Computed values

- MnPd2Sb (space group P4/mmm), P4/mmm site ordering, fraction of unlike pairs = 33%: PBE volumetric mass density 9.428 g/cc, average nearest-neighbor distance 2.794 Å
- CdCoSeTe (space group Cm): PBEsol volumetric mass density 6.146 g/cc, average nearest-neighbor distance 2.428 Å, lattice parameter a 7.095 Å, lattice parameter b 4.149 Å, c-axis lattice parameter 7.316 Å, interaxial angle β in the conventional cell 108.5 degrees
- A15 Ta3Ge: PBEsol volumetric mass density 15.26 g/cc, average nearest-neighbor distance 2.634 Å, lattice parameter a 5.117 Å, average Ge-site bond length (12 nearest neighbors) 2.860 Å; vs experimental value: Ta3Ge (Fe3P type, I-4): density = 14.83 g/cm³ (X-ray density, X-ray powder diffraction)
- W2NbReS8 (space group P3m1): PBE+D3(BJ) volumetric mass density 7.125 g/cc, average nearest-neighbor distance 2.415 Å, lattice parameter a 3.199 Å, c-axis lattice parameter 23.75 Å, average Nb-site bond length (6 nearest neighbors) 2.442 Å
- In2GaAlN4 (space group Aem2): r2SCAN volumetric mass density 6.077 g/cc, average nearest-neighbor distance 1.964 Å, lattice parameter a 6.718 Å, lattice parameter b 6.677 Å, c-axis lattice parameter 9.317 Å
- Sn4C3Ge (space group P3m1): rev-vdW-DF2 volumetric mass density 6.367 g/cc, average nearest-neighbor distance 2.260 Å, lattice parameter a 3.711 Å, c-axis lattice parameter 12.76 Å, first-shell ⟨d⟩ at the Sn site 2.240 Å
- HfSnS3Se (space group P3m1): rev-vdW-DF2 volumetric mass density 5.638 g/cc, average nearest-neighbor distance 2.590 Å, lattice parameter a 3.680 Å, c-axis lattice parameter 11.86 Å, average Sn-site bond length (6 nearest neighbors) 2.593 Å
- hexagonal close-packed Ge: PBEsol volumetric mass density 6.609 g/cc, average nearest-neighbor distance 2.932 Å, lattice parameter a 2.978 Å, c-axis lattice parameter 4.751 Å, average Ge-site bond length (12 nearest neighbors) 2.955 Å; vs experimental value: Ge (cubic, Fd-3m): density = 5.323 g/cm³ (298 K)